Computed values

compound, case, theory, remark, result
"fluorinated monoclinic ZrO2(-111), with 18.0 F per nm²", "etch step *ZrF5 + HF(g) → *ZrF5-F + H (on 1 O) (HF splitting its H-F bond), 1.33 nm² cell", r2SCAN+rVV10, "not checked against measurements; other bonds change too; the surface is metastable, as it has a lower form", "energy of the same dissociation (from the separated reactants to its lowest product found, which may be bonded otherwise than in the equation) 0.12 eV"
clean NiO(100) surface, "etch step HF(g) → HF (on 1 Ni) (HF splitting its H-F bond, starting over Ni and O), 1.38 nm² cell", HSE06-D3(BJ)//r2SCAN+rVV10, not checked against measurements; no Hubbard U, net energy change ΔE from infinitely separated reactants to the lowest-energy product structure found for the same dissociation (whether or not bonded as in the equation) -0.65 eV
a-Al2O3 with F at an areal density of 7.2 × 10¹⁴ cm⁻², "etch step *AlF2 + HCl(g) → *AlF2-Cl + H (on 1 O) (HCl splitting its H-Cl bond), at a site with one Al that starts bonded to F at 1.65, F at 1.72, O at 1.79 and O at 1.82 Å, 1.11 nm² cell", rev-vdW-DF2//r2SCAN+rVV10, "not checked against measurements; one patch of a glass that a learned potential made; one site of one small amorphous model; other bonds change too; the surface is metastable, as it has a lower form", "energy of the same dissociation (from the separated reactants to its lowest product found, which may be bonded otherwise than in the equation) -1.45 eV"
"amorphous-phase InGaZnO4 with a clean, unfunctionalized surface", "etch step *ZnF + HF(g) → *ZnF-F + H (on 1 O) (HF splitting its H-F bond; once the site has reacted with 1 HF), at a site with one Zn that starts bonded to F at 1.96, O at 1.96, O at 1.98 and O at 2.04 Å, 1.16 nm² cell", RPBE//r2SCAN+rVV10, not checked against measurements; an adsorbed atom ends beneath the surface; one patch of a glass that a learned potential made; other bonds change too; the reference surface relaxed to a lower form, "energy of the same dissociation (from the separated reactants to its lowest product found, which may be bonded otherwise than in the equation) -0.85 eV"
uncovered monoclinic HfO2 (001), "etch step *HfCl + HCl(g) → *HfCl-Cl + H (on 1 O) (HCl splitting its H-Cl bond; once the site has reacted with 1 HCl), 1.06 nm² cell", HSE06-D3(BJ)//r2SCAN+rVV10, "not checked against measurements; other bonds change too; the surface is metastable, as it has a lower form", net energy change ΔE from infinitely separated reactants to the lowest-energy product structure found for the same dissociation (whether or not bonded as in the equation) -1.55 eV
"hydroxylated anatase TiO2(001), with 4.7 terminal OH per nm²", "etch step HBr(g) → Br (on 1 Ti) + H (on 1 O) (HBr splitting its H-Br bond, starting over Ti and O), 1.28 nm² cell", HSE06-D3(BJ)//r2SCAN+rVV10, not checked against measurements; other bonds change too, net energy change ΔE from infinitely separated reactants to the lowest-energy product structure found for the same dissociation (whether or not bonded as in the equation) -0.63 eV
"fluorinated rutile SnO2(110) (4.7 terminal F/nm², 4.7 bridging F/nm²)", "etch step *SnF + HCl(g) → *SnF-Cl + H (on 1 F) (HCl splitting its H-Cl bond), 1.29 nm² cell", HSE06-D3(BJ)//r2SCAN+rVV10, not checked against measurements; other bonds change too; sensitive to the slab's thickness, net energy change ΔE from infinitely separated reactants to the lowest-energy product structure found for the same dissociation (whether or not bonded as in the equation) 1.13 eV
clean In0.5Ga0.5As(110) surface, "etch step *InCl2 + Cl2(g) → *InCl2-Cl + Cl (on 1 As and 1 In) (Cl2 splitting its Cl-Cl bond; once the site has reacted with 2 Cl2), 1.46 nm² cell", rev-vdW-DF2//r2SCAN+rVV10, not checked against measurements; the alloy is an ordered stand-in, net energy change ΔE from infinitely separated reactants to the lowest-energy product structure found for the same dissociation (whether or not bonded as in the equation) -2.51 eV
"fluorinated ZnO(10-10) in the wurtzite structure, 11.9×10¹⁴ F/cm²", "etch step *ZnF2 + HF(g) → *ZnF2-F + H (on 1 O) (HF splitting its H-F bond), 1.34 nm² cell", RPBE//r2SCAN+rVV10, "not checked against measurements; an adsorbed atom ends beneath the surface; other bonds change too; the surface is metastable, as it has a lower form", net energy change ΔE from infinitely separated reactants to the lowest-energy product structure found for the same dissociation (whether or not bonded as in the equation) -0.19 eV